{"compound": "SrCo6O11", "space_group": "No. 194", "system": "at 300 K", "method": "r²SCAN+U", "upper cut-off frequency enclosing 50% of the integrated spectral thermal conductivity κ(ω) for 100 nm grains [cm^-1]": 131, "upper cut-off frequency enclosing 90% of the integrated spectral thermal conductivity κ(ω) for 100 nm grains [cm^-1]": 354}
{"compound": "Ba3CaSn2", "space_group": "Ibam", "system": "at 600 K", "method": "r2SCAN", "upper cut-off frequency enclosing 50% of the integrated spectral thermal conductivity κ(ω) for 100 nm grains [cm^-1]": 30, "upper cut-off frequency enclosing 90% of the integrated spectral thermal conductivity κ(ω) for 100 nm grains [cm^-1]": 112}
{"compound": "Ba2ZnP2", "space_group": "No. 72", "system": "at 300 K", "method": "r²SCAN+rVV10", "upper cut-off frequency enclosing 50% of the integrated spectral thermal conductivity κ(ω) for 100 nm grains [cm^-1]": 45, "upper cut-off frequency enclosing 90% of the integrated spectral thermal conductivity κ(ω) for 100 nm grains [cm^-1]": 131}
{"compound": "Ca3Si2O7", "space_group": "Ima2", "system": "at 600 K", "method": "r2SCAN", "upper cut-off frequency enclosing 50% of the integrated spectral thermal conductivity κ(ω) for 100 nm grains [cm^-1]": 67, "upper cut-off frequency enclosing 90% of the integrated spectral thermal conductivity κ(ω) for 100 nm grains [cm^-1]": 208}
{"compound": "Mo2SeS3", "space_group": "No. 156", "system": "at 300 K", "method": "r²SCAN+rVV10", "upper cut-off frequency enclosing 50% of the integrated spectral thermal conductivity κ(ω) for 100 nm grains [cm^-1]": 113, "upper cut-off frequency enclosing 90% of the integrated spectral thermal conductivity κ(ω) for 100 nm grains [cm^-1]": 174}
{"compound": "Fe3Al2Si3", "space_group": "No. 2", "system": "at 300 K", "method": "r2SCAN", "upper cut-off frequency enclosing 50% of the integrated spectral thermal conductivity κ(ω) for 100 nm grains [cm^-1]": 126, "upper cut-off frequency enclosing 90% of the integrated spectral thermal conductivity κ(ω) for 100 nm grains [cm^-1]": 294}
{"compound": "Sc3ZrO6", "space_group": "No. 11", "system": "at 300 K", "method": "r2SCAN", "upper cut-off frequency enclosing 50% of the integrated spectral thermal conductivity κ(ω) for 100 nm grains [cm^-1]": 132, "upper cut-off frequency enclosing 90% of the integrated spectral thermal conductivity κ(ω) for 100 nm grains [cm^-1]": 282}
{"compound": "ZnS", "space_group": "No. 156", "system": "at 600 K", "method": "r2SCAN", "upper cut-off frequency enclosing 50% of the integrated spectral thermal conductivity κ(ω) for 100 nm grains [cm^-1]": 69, "upper cut-off frequency enclosing 90% of the integrated spectral thermal conductivity κ(ω) for 100 nm grains [cm^-1]": 138}
{"compound": "MnPd3O8", "space_group": "No. 166", "system": "at 300 K", "method": "r2SCAN", "upper cut-off frequency enclosing 50% of the integrated spectral thermal conductivity κ(ω) for 100 nm grains [cm^-1]": 125, "upper cut-off frequency enclosing 90% of the integrated spectral thermal conductivity κ(ω) for 100 nm grains [cm^-1]": 271}
{"compound": "Na2TiO3", "space_group": "No. 15", "system": "at 600 K", "method": "r2SCAN", "upper cut-off frequency enclosing 50% of the integrated spectral thermal conductivity κ(ω) for 100 nm grains [cm^-1]": 97, "upper cut-off frequency enclosing 90% of the integrated spectral thermal conductivity κ(ω) for 100 nm grains [cm^-1]": 425}
{"compound": "mullite-type Al5O6(BO3)", "system": "at 300 K", "method": "r2SCAN", "upper cut-off frequency enclosing 50% of the integrated spectral thermal conductivity κ(ω) for 100 nm grains [cm^-1]": 120, "upper cut-off frequency enclosing 90% of the integrated spectral thermal conductivity κ(ω) for 100 nm grains [cm^-1]": 380}
{"compound": "Cs4ZrO4", "space_group": "No. 14", "system": "at 300 K", "method": "r²SCAN+rVV10", "upper cut-off frequency enclosing 50% of the integrated spectral thermal conductivity κ(ω) for 100 nm grains [cm^-1]": 28, "upper cut-off frequency enclosing 90% of the integrated spectral thermal conductivity κ(ω) for 100 nm grains [cm^-1]": 266}
{"compound": "brownmillerite-type Ca2MnFeO5", "system": "at 600 K", "method": "r²SCAN+U", "upper cut-off frequency enclosing 50% of the integrated spectral thermal conductivity κ(ω) for 100 nm grains [cm^-1]": 80, "upper cut-off frequency enclosing 90% of the integrated spectral thermal conductivity κ(ω) for 100 nm grains [cm^-1]": 360}
{"compound": "GaSnO(BO3)", "space_group": "No. 62", "system": "at 300 K", "method": "r2SCAN", "upper cut-off frequency enclosing 50% of the integrated spectral thermal conductivity κ(ω) for 100 nm grains [cm^-1]": 66, "upper cut-off frequency enclosing 90% of the integrated spectral thermal conductivity κ(ω) for 100 nm grains [cm^-1]": 246}
{"compound": "Ca2LuNbO6", "space_group": "No. 14", "system": "at 600 K", "method": "r2SCAN", "upper cut-off frequency enclosing 50% of the integrated spectral thermal conductivity κ(ω) for 100 nm grains [cm^-1]": 69, "upper cut-off frequency enclosing 90% of the integrated spectral thermal conductivity κ(ω) for 100 nm grains [cm^-1]": 287}
{"compound": "double perovskite Gd2ZnTiO6", "system": "at 600 K", "method": "r2SCAN", "upper cut-off frequency enclosing 50% of the integrated spectral thermal conductivity κ(ω) for 100 nm grains [cm^-1]": 60, "upper cut-off frequency enclosing 90% of the integrated spectral thermal conductivity κ(ω) for 100 nm grains [cm^-1]": 248}
{"compound": "perovskite SmScO3", "system": "at 300 K", "method": "r2SCAN", "upper cut-off frequency enclosing 50% of the integrated spectral thermal conductivity κ(ω) for 100 nm grains [cm^-1]": 70, "upper cut-off frequency enclosing 90% of the integrated spectral thermal conductivity κ(ω) for 100 nm grains [cm^-1]": 302}
{"compound": "Sm3Au3Bi4", "space_group": "No. 220", "system": "at 300 K", "method": "r²SCAN+rVV10", "upper cut-off frequency enclosing 50% of the integrated spectral thermal conductivity κ(ω) for 100 nm grains [cm^-1]": 30, "upper cut-off frequency enclosing 90% of the integrated spectral thermal conductivity κ(ω) for 100 nm grains [cm^-1]": 81}
{"compound": "BaCa2Se3", "space_group": "No. 164", "system": "at 300 K", "method": "r²SCAN+rVV10", "upper cut-off frequency enclosing 50% of the integrated spectral thermal conductivity κ(ω) for 100 nm grains [cm^-1]": 76, "upper cut-off frequency enclosing 90% of the integrated spectral thermal conductivity κ(ω) for 100 nm grains [cm^-1]": 128}
{"compound": "YBiO3", "space_group": "No. 15", "system": "at 300 K", "method": "r2SCAN", "upper cut-off frequency enclosing 50% of the integrated spectral thermal conductivity κ(ω) for 100 nm grains [cm^-1]": 57, "upper cut-off frequency enclosing 90% of the integrated spectral thermal conductivity κ(ω) for 100 nm grains [cm^-1]": 225}
{"compound": "In7GeIrO8", "space_group": "No. 216", "system": "at 300 K", "method": "r2SCAN", "upper cut-off frequency enclosing 50% of the integrated spectral thermal conductivity κ(ω) for 100 nm grains [cm^-1]": 52, "upper cut-off frequency enclosing 90% of the integrated spectral thermal conductivity κ(ω) for 100 nm grains [cm^-1]": 131}
{"compound": "FeIn2O4", "space_group": "No. 141", "system": "at 600 K", "method": "r²SCAN+U", "upper cut-off frequency enclosing 50% of the integrated spectral thermal conductivity κ(ω) for 100 nm grains [cm^-1]": 65, "upper cut-off frequency enclosing 90% of the integrated spectral thermal conductivity κ(ω) for 100 nm grains [cm^-1]": 195}
{"compound": "MnBr2", "space_group": "No. 164", "system": "at 300 K", "method": "r²SCAN+U+rVV10", "upper cut-off frequency enclosing 50% of the integrated spectral thermal conductivity κ(ω) for 100 nm grains [cm^-1]": 58, "upper cut-off frequency enclosing 90% of the integrated spectral thermal conductivity κ(ω) for 100 nm grains [cm^-1]": 110}
{"compound": "cotunnite-type BaH2", "system": "at 300 K", "method": "r2SCAN", "upper cut-off frequency enclosing 50% of the integrated spectral thermal conductivity κ(ω) for 100 nm grains [cm^-1]": 70, "upper cut-off frequency enclosing 90% of the integrated spectral thermal conductivity κ(ω) for 100 nm grains [cm^-1]": 103}